{"compound": "B1 PbS", "system": "Ba incorporated on the Pb sublattice", "method": "DD-RSH-CAM", "remark": "this method missed its lab check", "stable dopant charge state q (the only one) [e]": 0.00}
{"compound": "rock-salt PbSe", "space_group": "Fm-3m", "system": "Ge on Pb's site", "method": "DD-RSH-CAM", "remark": "this method missed its lab check", "stable dopant charge state q (the only one) [e]": 0.00}
{"compound": "ordered GeSe₀.₇₅S₀.₂₅", "space_group": "P1̄", "system": "Te incorporated on the Se sublattice, ordered alloy, Wyckoff position 2i, coordinated by 3 Ge at an average distance of 2.56 Å", "method": "DD-RSH-CAM", "stable dopant charge state q (the only one) [e]": 0.00}
{"compound": "greenockite (CdS)", "system": "Ba incorporated on the Cd sublattice", "method": "HSE", "remark": "a further charge may be stable", "stable dopant charge state q (the only one) [e]": 0.00}
{"compound": "zinc-blende AlP", "system": "Ar interstitial defect", "method": "DD-RSH-CAM", "remark": "a lower state may be missing; this method missed its lab check", "stable dopant charge state q (the only one) [e]": 0.00}
{"compound": "ordered In₀.₅Al₀.₅P", "space_group": "P4̄m2", "system": "La incorporated on the In sublattice", "method": "HSE", "stable dopant charge state q (the only one) [e]": 0.00}
{"compound": "ordered Ga₀.₂₅Al₀.₇₅P", "space_group": "P4̄3m", "system": "Gd incorporated on the Al sublattice, alloy with ordered site occupancies", "method": "DD-RSH-CAM", "stable dopant charge state q (the only one) [e]": 0.00}